Simulation summary

Crystal & Case & Method & Remark & ¹⁹⁷Au isotropic hyperfine coupling constant [MHz] & ¹⁹⁷Au anisotropic hyperfine coupling b (A$_∥$ = a + 2b) [MHz] \\
\hline
silicon & complex formed by substitutional gold and iron at an interstitial site, charge -1, spin 2, about Cs symmetry, nucleus: Au with 4 Si at 2.32 to 2.44 Å and 1 Fe at 2.53 Å, part of the defect, 2.53 Å from the atom with the most spin & r2SCAN on HSE06 geometries & transition-metal guests' couplings missed their lab check; the ground state is unsure & 1.36 & 2.03 \\
alpha-aluminum oxide & substitutional gold impurity at the aluminum site, charge +1, spin 1/2, about C1 symmetry, nucleus: Au with 6 O at 1.97 to 2.16 Å, part of the defect and with the most spin & PBEsol on HSE06 geometries & transition-metal guests' couplings missed their lab check; the orbital term is left out, and may be large & -61.3 & 18.7 \\